First-principles data

* In3Cu in P2_1/m, No. 11: r2SCAN meta-GGA smallest interatomic separation 2.737 angstrom
* (010) Na3SbCo2O6 surface in C2/m, No. 12, 4.5 Å film: r2SCAN meta-GGA smallest interatomic separation 1.947 angstrom
* VNaF4 in P2_1/c, No. 14: HSE06 hybrid DFT smallest interatomic separation 1.864 angstrom
* AgBaAsTe3 in P2_1/m, No. 11: r2SCAN meta-GGA smallest interatomic separation 2.721 angstrom
* Ga2Ni8Sb in C2/m, No. 12: r2SCAN meta-GGA smallest interatomic separation 2.410 angstrom
* Ru4NiSi5 in C2/m: r2SCAN meta-GGA smallest interatomic separation 2.452 angstrom
* WTa6C7 in C2/m, No. 12: r2SCAN meta-GGA smallest interatomic separation 2.208 angstrom
* VNb5 in C2/m, No. 12: DFT (PBEsol) smallest interatomic separation 2.728 angstrom